When the band of the scissor of SiH2 bonded to I and O (one mode per cell) at the reacting site after the step O-H* + SiH2I2 → O-SiH2I* + HI on OH-terminated α-cristobalite SiO2(101) with 4.9 single Si-OH groups per nm² (computational cell 1.6 nm² in area) is calculated with r2SCAN+rVV10 (remark: such values missed their lab check in r2SCAN+rVV10; the product may have lower forms), the harmonic normal-mode frequency is 970 cm^-1.
When the band of the rock of BH3 bonded to Si (2 modes per cell) at the reacting site after the step B2H6(g) → BH3* + BH3(g) (at an adatom and the nearest rest atom (bare Si and bare Si)) on clean Si(111)-2×2 with adatoms (computational cell 1.5 nm² in area) is calculated with PBEsol (remark: the product may have lower forms), the mean harmonic wavenumber weighted by IR intensity is 552 cm^-1.